Simulation summary

clean (10$\bar{1}$0) surface of AlN, neutral S atom on N's site, in-plane supercell area 1.23 nm² / rev-vdW-DF2//r2SCAN+rVV10 (remark: r2SCAN+rVV10 missed its lab check; the reference's carrier lies at the surface, so it depends on that one's depth) / segregation energy from the sixth atomic layer to the top atomic layer (negative if favourable) -3.08 eV / segregation energy from the sixth atomic layer to the second atomic layer (negative if favourable) -0.92 eV / segregation energy from the sixth atomic layer to the third atomic layer (negative if favourable) -0.75 eV / segregation energy from the sixth atomic layer to the fourth atomic layer (negative if favourable) -0.28 eV
cation–anion co-doped tetragonal Hf$_{0.5}$Zr$_{0.5}$O$_{2}$ (P42/nmc) with Al on 6.25% of cation sites and F on 3.12% of anion sites, fully relaxed, single Hf$_{15}$Zr$_{15}$Al$_{2}$O$_{62}$F$_{2}$ SQS / r2SCAN+rVV10 (remark: this method missed its lab check) / mean static permittivity (at fixed strain) 45.0 / lowest principal static permittivity (at fixed strain) 18.4 / middle principal static permittivity (at fixed strain) 54.8 / highest principal static permittivity (at fixed strain) 61.8
isolated Mn adatom on Rh(111) under 1.5% biaxial tensile strain / r2SCAN+rVV10 (remark: not checked against measurements; the slab's magnetism may be an artefact) / hopping diffusion barrier in the easiest direction 0.121 eV
amorphous phase of In-Ga-Zn-O with 1:3:6 cation stoichiometry, In atom (bonded to 5 O; 2.45 Å from the defect) at an O vacancy (charge +2; the missing O was bonded to 1 In and 3 Zn; nearest metals Zn at 2.0 Å, Zn at 2.0 Å, In at 2.4 Å, Zn at 2.5 Å and Zn at 2.9 Å) / r2SCAN (remark: not checked against measurements; a learned potential made the glass; without the cell's charged background, about 0.2 eV higher per unit of positive charge; with the core hole its sign may differ) / initial-state In 1s binding-energy shift (relative to its element's mean in the defect-free film) 0.41 eV / initial-state In 1s binding-energy shift (relative to the same atom without the defect) 0.38 eV
surface reaction cyclo[CH$_{2}$CH$_{2}$CH$_{2}$CH$_{2}$CHCH]* -> cyclo[CH$_{2}$CH$_{2}$CH$_{2}$CHCHCH]* + H* on the (131) face of C54 TiSi$_{2}$, Si/Ti-terminated, in the a < b < c setting / rev-vdW-DF2 (remark: not checked against measurements) / reaction energy (each species adsorbed separately) 0.09 eV
gallium vacancy near the heterointerface of pseudomorphic Al$_{0.25}$Ga$_{0.75}$N grown on GaN(0001), 1.6 Å into the Al0.25Ga0.75N from interface 1, the Ga face, (0001), of GaN against Al0.25Ga0.75N, at a site bonded to 4 N, Fermi level at the VBM of GaN, against α-Ga / HISS (remark: one site in one model; the defect moves or rebonds away from this site; a hybrid's energy for a metal is a doubtful reference; not checked against measurements) / formation energy (charge +4) 4.35 eV / formation energy (charge +3) 4.78 eV / formation energy (charge +2) 6.12 eV
chlorinated α-Al2O3(0001), with 5.1 terminal Cl and 5.1 bridging OH per nm², surface Al atom (bonded to 3 O and 2 Cl; 1.9 Å below the adsorbate-free surface's top heavy atom) beside the adsorbed product of the step O-H* + Zr(NMe2)4 → O-Zr(NMe2)3* + HNMe2, coverage 0.73 per nm² / HSE06 ΔSCF on r2SCAN+rVV10 geometries (remark: its lab check passed, but had no case like this; its calibration, in a metal, may not carry over; the product may have lower forms) / core-level Al 2p3/2 binding energy (from the vacuum level of the adsorbate-free surface, calibrated to one measured line) 81.38 eV
HfO$_{2}$/SiO$_{2}$ on strained Si$_{0.5}$Ge$_{0.5}$(001) with the in-plane lattice constant of Si, added Cl atom (bonded to 1 Si at 2.07 Å; 0.4 Å into the amorphous SiO2 from the Si0.5Ge0.5/SiO2 interface at the channel's upper face) at a Si dangling bond (backed by one Ge, one O and one Si) with added Cl (charge 0; 0.2 Å into the Si0.5Ge0.5 from the Si0.5Ge0.5/SiO2 interface at the channel's upper face) in a stack / HSE06 ΔSCF (remark: atoms' shifts narrowly missed their lab check; one small model of the interface; the alloy is an ordered stand-in) / core-level Cl 2p3/2 binding energy (from the valence band maximum of Si0.5Ge0.5, calibrated to one measured line) 198.96 eV
amorphous SiO$_{2}$ bearing 1.4 free OH groups per nm², ligand transfer O* + COF2 → O-COF* + F*, which hands F to a top Si atom (originally bonded to 4 O), 1.45 nm² slab cell / rev-vdW-DF2//r2SCAN+rVV10 (remark: not checked against measurements; one patch of a glass that a learned potential made; the site is in a strained three-membered ring; the surface is metastable, as it has a lower form) / activation barrier (from the adsorbed state) 1.21 eV / transition-state energy (relative to the separated reactants) 0.90 eV / reverse barrier 2.88 eV / overall barrier (largest rise from any state to a later one) 1.21 eV
SiH$_{3}$CH$_{2}$CHCH$_{2}$ on the mixed cobalt/silicon-terminated CoSi$_{2}$ (110) surface / rev-vdW-DF2 (remark: this method missed its lab check on binding energies) / harmonic free energy of adsorption at 10 Pa (200 °C) 0.03 eV / harmonic free energy of adsorption at 10 Pa (300 °C) 0.31 eV / harmonic free energy of adsorption at 10 Pa (400 °C) 0.59 eV
GaN, Be–Be complex (Be$_{Ga}$–Be$_{Ga}$), charge -1, spin 1/2, about Cs symmetry, nucleus: Ga with 4 N at 1.93 to 1.98 Å, 2.88 Å from the atom with the most spin / HSE06 (remark: the isotropic part lacks core polarization) / principal ⁶⁹Ga hyperfine value (smallest in size) -7.25 MHz / principal ⁶⁹Ga hyperfine value (middle in size) -7.97 MHz / principal ⁶⁹Ga hyperfine value (largest in size) -8.12 MHz
SiO$_{2}$/Si(001) interface, O atom (bonded to 1 Si at 1.59 Å and 1 Sb at 1.92 Å with an angle of 170°; bonded to the added Sb; 3.8 Å into the amorphous SiO2 from the interface) at a Si dangling bond (backed by three O) with Sb in place of the Si (charge 0; 3.0 Å into the amorphous SiO2 from the interface) in a stack / HSE06 ΔSCF (remark: atoms' shifts narrowly missed their lab check; one small model of the interface) / core-level O 1s binding-energy shift (relative to the same atom without the defect) -0.93 eV